{"formula": "freestanding ZrO₂ membrane with (100) faces and 6 cation layers, derived from the monoclinic P21/c polymorph", "case": "NH substituted for O on both faces, 2 per face per 28 Å² cell", "xc": "r²SCAN+rVV10", "remark": "not checked against measurements; sensitive to the arrangement of H; the k-mesh can miss a band edge", "ionisation energy (mean of both faces) [eV]": 5.76, "electron affinity (mean of both faces) [eV]": 1.96, "calculated band gap (counting any surface states) [eV]": 3.80}
{"formula": "substrate-free HfO₂ film with a thickness of 4 cation layers, cut parallel to the (001) plane of the polar Pca21 crystal", "case": "c as polar axis, both surfaces F-substituted, each with 2 × (2 F for one O) per 26 Å², P+ and P− faces as cut", "xc": "one-shot HSE06 on r²SCAN+rVV10 orbitals and geometries", "remark": "not checked against measurements; the film left that phase as it relaxed, and what it became depends on the search; the k-mesh can miss a band edge", "ionisation energy (polarization's positive face) [eV]": 8.52, "ionisation energy (polarization's negative face) [eV]": 8.52, "electron affinity (polarization's positive face) [eV]": 2.35, "electron affinity (polarization's negative face) [eV]": 2.35, "calculated band gap (counting any surface states) [eV]": 6.17}
{"formula": "freestanding Hf₀.₅Zr₀.₅O₂ membrane with (001) faces and 6 cation layers, derived from the monoclinic P21/c polymorph", "case": "alternating Hf/Zr atomic layers, clean surfaces", "xc": "HSE06 on r²SCAN+rVV10 geometries", "remark": "not checked against measurements; the k-mesh can miss a band edge", "ionisation energy (face with the higher vacuum level) [eV]": 8.03, "ionisation energy (face with the lower vacuum level) [eV]": 7.93, "electron affinity (face with the higher vacuum level) [eV]": 3.06, "electron affinity (face with the lower vacuum level) [eV]": 2.97, "calculated band gap (counting any surface states) [eV]": 4.96}